First-principles data

Q: What does DFT (PBEsol) give for Ge substituting for In (Ge_In) (next to 4 P) in ordered In0.4Al0.6P0.8As0.2 (space group No. 160) (1 in 8)?
A: The energy of substitution is 1.02 eV.